Task: estimate the r2SCAN result for Fe5Pt3 [C2/m].
Answer: formation energy -0.2 eV per atom